Simulation summary

With r²SCAN, we obtain for monoclinic CsSiP2O7F (P2_1, monoclinic) an average frequency weighted by the Cs partial VDOS of 58 cm-1, an average frequency weighted by the Si partial VDOS of 513 cm-1, an average frequency weighted by the P partial VDOS of 658 cm-1, an average frequency weighted by the O partial VDOS of 560 cm-1 and an average frequency weighted by the F partial VDOS of 358 cm-1.

Calculations on monoclinic TcRuLi4O6 (C2, monoclinic) with r²SCAN yield an average frequency weighted by the Li partial VDOS of 348 cm-1, an average frequency weighted by the Ru partial VDOS of 249 cm-1, an average frequency weighted by the Tc partial VDOS of 249 cm-1 and an average frequency weighted by the O partial VDOS of 443 cm-1.

With r2SCAN+U, we obtain for triclinic RhNiBO5 (P-1, triclinic) an average frequency weighted by the Ni partial VDOS of 221 cm-1, an average frequency weighted by the Rh partial VDOS of 267 cm-1, an average frequency weighted by the B partial VDOS of 717 cm-1 and an average frequency weighted by the O partial VDOS of 504 cm-1.

With r²SCAN, we obtain for rhombohedral BiAgSr3O6 (R-3c, rhombohedral) an average frequency weighted by the Ag partial VDOS of 82 cm-1, an average frequency weighted by the Sr partial VDOS of 134 cm-1, an average frequency weighted by the Bi partial VDOS of 159 cm-1 and an average frequency weighted by the O partial VDOS of 342 cm-1.

Calculations on cubic NiRbF3 (Pm-3m, cubic) with r2SCAN+U yield an average frequency weighted by the Rb partial VDOS of 109 cm-1, an average frequency weighted by the Ni partial VDOS of 225 cm-1 and an average frequency weighted by the F partial VDOS of 269 cm-1.

Calculations on cubic Al18V2Mg3 (Fd-3m, cubic) with r²SCAN yield an average frequency weighted by the Mg partial VDOS of 179 cm-1, an average frequency weighted by the V partial VDOS of 273 cm-1 and an average frequency weighted by the Al partial VDOS of 248 cm-1.

Calculations on triclinic AuMgF5 (P-1, triclinic) with r²SCAN yield an average frequency weighted by the Mg partial VDOS of 332 cm-1, an average frequency weighted by the Au partial VDOS of 148 cm-1 and an average frequency weighted by the F partial VDOS of 316 cm-1.

Calculations on monoclinic SnCdAg2SeS3 (Cm, monoclinic) with r2SCAN+rVV10 yield an average frequency weighted by the Ag partial VDOS of 69 cm-1, an average frequency weighted by the Cd partial VDOS of 94 cm-1, an average frequency weighted by the Sn partial VDOS of 141 cm-1, an average frequency weighted by the Se partial VDOS of 145 cm-1 and an average frequency weighted by the S partial VDOS of 248 cm-1.